Crystal & Theory & ΔE vs. initial structure [eV] \\
\hline
Si: silicon with 1 Al, 1 Si and 1 H added, in charge state +2, structure bc3c11 & PBEsol & 0.85 \\
TiN: the TiN(001) surface with 1 Cl, 1 O and 1 H added, and 1 Ti removed, structure 558652 & PBEsol & 0.80 \\
SiC: 4H-SiC with 3 O added, structure 4e7095 & PBEsol & 0.18 \\
defect formed in GaN by removing 2 N and inserting 1 C (charge state −1, geometry 07747e) & PBEsol & -4.40 \\
HfO2: the (−111) surface of monoclinic HfO2 with 2 F and 2 H added, and 1 O removed, structure 9c7f90 & PBEsol & -2.38 \\
MoS2: monolayer MoS2 with 2 C and 1 O added, and 2 S removed, structure 2b6597 & PBEsol & -1.72 \\
Ru: the Ru(0001) surface with 4 Cl added, structure c6bb0e & PBEsol & -3.28 \\
SiO2: α-quartz with 1 B and 2 N added, and 1 O and 1 Si removed, structure c74516 & PBEsol & -1.68 \\
Cu: the Cu(111) surface with 2 C and 3 O added, structure 95de7a & PBEsol & -1.11 \\